* monoclinic Al2AsP (Cm), with the lattice vectors of Ga2PAs: vdW-DF direction-averaged hole mass mh (harmonic mean) 0.311 m_0